Computed values

PET-OMat-S (machine-learned potential) gives ZnCuCr₄Se₈ (space group F-43m) a mixing energy relative to CuCr₂Se₄ and ZnCr₂Se₄ in the Fd-3m structure of -2.183 meV per atom.